Calculated properties

HSE06 on r2SCAN geometries run on a-HfO2 with each replaced O exchanged for 2 F, 0.8 per nm², starting from the bare surface, recoil ejection of F from the surface, primary knock-on atom F, 0.57 Å deeper than the outermost atom, 2 F–Hf bonds to the slab, directed along the normal toward vacuum, 1.19 nm² cell, 0 K (remark: not checked against measurements; a learned potential made the glass) finished: single-point removal energy of neutral F with no geometry optimization = 7.26 eV
r2SCAN+rVV10 on r2SCAN geometries run on initially bare Al(111), then modified (added O: 4.8 per nm²), recoil ejection of Al from the surface, kick along the outward normal to the Al atom, which has 8 Al-Al and 2 Al-O bonds to the surface and lies 0.70 Å below the highest atom, 0.83 nm² cell at 0 K (remark: the same calculation in r2SCAN missed its lab check on differences between elements' cohesive energies) finished: single-point removal energy of neutral Al with no geometry optimization = 6.40 eV